amorphous In-Ga-Zn-O (In:Ga:Zn = 3:1:1), O atom (bonded to 2 In and 2 Zn; to 2 In and 1 Zn without the defect; 2.62 Å from the defect) at an O vacancy holding one H (charge -1; as H on metal; the missing O was bonded to 2 In and 2 Zn; nearest metals Zn at 1.7 Å, In at 1.9 Å, Zn at 2.2 Å, In at 2.4 Å and Zn at 3.3 Å) / HSE06 on r²SCAN geometries (remark: such values missed their lab check; a learned potential made the glass; it may ionize in a larger cell; metals trap two of the electrons, and in HSE06 such forms are almost never as stable as charge +1) / C_Q (e²qQ/h) of ¹⁷O 3.27 MHz
amorphous gallium-zinc oxide (5:1 Ga:Zn), O atom (bonded to 2 Ga and 1 Zn at 1.83 to 1.91 Å) (the lower in coupling of 2 such), defect-free, quenched sample 6 / HSE06 on r²SCAN geometries (remark: such values missed their lab check; a learned potential made the glass) / C_Q (e²qQ/h) of ¹⁷O 5.08 MHz
amorphous gallium-zinc oxide (1:1 Ga:Zn), O atom (bonded to 1 Ga and 2 Zn; 2.69 Å from the defect) at an O vacancy with one H 4.0 Å away (charge -1; as H on metal; the missing O was bonded to 2 Ga and 2 Zn; the metals nearest to the vacant site are Ga at 1.3 Å, Zn at 1.8 Å, Zn at 2.1 Å, Zn at 3.2 Å and Zn at 3.4 Å) / DFT (r2SCAN) (remark: such values missed their lab check; a learned potential made the glass; metals trap two of the electrons) / C_Q (e²qQ/h) of ¹⁷O 4.77 MHz / EFG asymmetry parameter η 0.55
amorphous Ga<sub>2</sub>O<sub>3</sub>, O atom (bonded to 3 Ga; 1.98 Å from the defect) at interstitial H (charge -1; as a hydroxyl; nearest metals Ga at 2.3 Å, Ga at 2.5 Å, Ga at 2.7 Å, Ga at 2.8 Å and Ga at 3.0 Å) / HSE06 on r²SCAN geometries (remark: such values missed their lab check; a learned potential made the glass; metals trap two of the electrons; includes a lasting rearrangement of the glass) / C_Q (e²qQ/h) of ¹⁷O 3.93 MHz